Formula, Case, Theory, Remark, Electronic reaction energy [eV], Reaction free energy with each gas at 1 bar (200 °C) [eV], Reaction free energy with each gas at 1 bar (300 °C) [eV], Reaction free energy with each gas at 1 bar (400 °C) [eV]
the reaction Mo(PhEt)2(g) + 16 H2O2(g) → Mo(s) + 16 CO2(g) + 26 H2(g), PhEt: ethylbenzene, r2SCAN+rVV10//rev-vdW-DF2, "this method missed its lab check, putting depositions too far uphill", -39.38, -58.43, -61.37, -64.35
reaction Ru(CH2CHCHCH2)(PhEt)(g) + 32 O3(g) → Ru(s) + 12 CO2(g) + 32 O2(g) + 8 H2O(g), PhEt: ethylbenzene, r2SCAN+rVV10//rev-vdW-DF2, "this method missed its lab check, putting depositions too far uphill", -123.96, -136.56, -139.31, -141.98